Calculated properties

We ran r²SCAN-D4//ωB97X-D3(BJ) on the gas-phase ion-pair process e⁻ + Si(OH)$_3$ → Si(OH)$_2$⁺ + OH⁻ + e⁻ (remark: not checked against measurements) and found that its thermochemical threshold energy at 0 K is 10.77 eV.